When the reaction [C6H7N]* + HfCl4 → [C6H7N]·HfCl4* at a full inhibitor layer of aniline (bound by aniline → C6H6N* + H*; 1.7 per nm²) on bare amorphous HfO2 (1.19 nm² cell) is calculated with HSE06-D3(BJ)//r2SCAN+rVV10 (remark: not checked against measurements; one patch of a glass that a learned potential made), the ΔE_rxn (separated reactants → adsorbed products) is -1.84 eV and the ΔEr for non-interacting reactants going to non-interacting products is 1.38 eV. When the reaction Mo(PhEt)2 → MoC8H10(H)* + C8H10* (addition of the surface's O-H to its PhEt ligand and its Mo, with what it took from the surface in brackets, in which further bonds part too; Mo(PhEt)2 = bis(ethylbenzene)molybdenum) on O-terminated TiN(111) with 1 ML O on the sites of the next N layer and H on 1/3 of the O atoms (1.62 nm² supercell) is calculated with r2SCAN+rVV10 (remark: not checked against measurements), the energy change from isolated reactants to adsorbed products, surface annealed is -1.37 eV.